Q: What does r2SCAN+rVV10//rev-vdW-DF2 give for the reaction MoCp(CO)2(NO)* + O* → Mo(CO)2(NO)* + cyclo[CH(O)CHCHCHCH]* on Mo(111) (remark: this method puts whole depositions too far uphill)?
A: The reaction energy (each species adsorbed separately) is 1.23 eV.

Task: estimate the rev-vdW-DF2 result for CH₃C on Si-terminated Mo₃Si(110).
Answer: shortest bond from adsorbate C to surface Si 1.92 Å, shortest bond from adsorbate C to surface Mo 2.11 Å, C-C bond length within the adsorbate 1.51 Å and C-H bond length within the adsorbate 1.10 Å